Computed values

At the the study of adsorption in BEEF-vdW (on RPBE's structures) level, the orthorhombic Au2 Cs1 In5(103) surface (space group Immm, #71) shows a σ(E_ads) of COOH from the BEEF-vdW ensemble of 0.22 eV, a σ_BEEF-vdW(ΔE_ads(COOH) − ΔE_ads(HCOO)) of 0.21 eV and a σ(E_ads) of HCOO from the BEEF-vdW ensemble of 0.32 eV. According to the study of adsorption in BEEF-vdW (on RPBE's structures), the tetragonal Cu12 Ga3 Ge1(114) surface (space group P4/mmm, #123) has a σ(E_ads) of COOH from the BEEF-vdW ensemble of 0.20 eV, a σ_BEEF-vdW(ΔE_ads(COOH) − ΔE_ads(HCOO)) of 0.13 eV and a σ(E_ads) of HCOO from the BEEF-vdW ensemble of 0.26 eV. At the the study of adsorption in BEEF-vdW (on RPBE's structures) level, the orthorhombic Ag3 In1 Sr4(001) surface (space group Pmm2, #25) shows a σ(E_ads) of COOH from the BEEF-vdW ensemble of 0.27 eV, a σ_BEEF-vdW(ΔE_ads(COOH) − ΔE_ads(HCOO)) of 0.11 eV and a σ(E_ads) of HCOO from the BEEF-vdW ensemble of 0.33 eV. According to the study of adsorption in BEEF-vdW (on RPBE's structures), the rhombohedral As1 Cu1 Ge1 Se1(0001) surface (space group R3m, #160) has a σ(E_ads) of COOH from the BEEF-vdW ensemble of 0.29 eV, a σ_BEEF-vdW(ΔE_ads(COOH) − ΔE_ads(HCOO)) of 0.15 eV and a σ(E_ads) of HCOO from the BEEF-vdW ensemble of 0.33 eV.